First-principles data

1. reaction AlCpI2* → AlI2* + (Cp)* on Al-terminated θ-CuAl2(001): harmonic transition-state theory on RPBE//rev-vdW-DF2 log10 of the reverse rate constant in s⁻¹ at 300 °C, per site at unit coverages 5.1, log10 of the reactive sticking coefficient at 300 °C -3.7
2. the reaction CH2N* → HCN* + H* on Al-terminated Al3Ta(110): harmonic transition-state theory on rev-vdW-DF2 (remark: this method missed its lab check on barriers; a lower minimum than the products' lies just after the saddle) log10 of the reverse rate constant in s⁻¹ at 300 °C, per site at unit coverages 8.2
3. reaction Mo((CH3)3CN)Cl* → Mo((CH3)3CN)* + Cl* on Mo(110): harmonic transition-state theory on r2SCAN+rVV10//rev-vdW-DF2 (remark: the same calculation in rev-vdW-DF2 missed its lab check on barriers; a bond is so stretched that an adsorbate may be little more than its pieces; a ligand is bound by another atom than usual) log10 of the reverse rate constant in s⁻¹ at 300 °C, per site at unit coverages 7.7
4. C2H5(ads) → CH3(ads) + CH2(ads) on γ-TiAl(110) with Al termination: harmonic transition-state theory on RPBE//rev-vdW-DF2 (remark: a lower minimum than the products' lies just after the saddle) log10 of the reverse rate constant in s⁻¹ at 300 °C, per site at unit coverages -0.5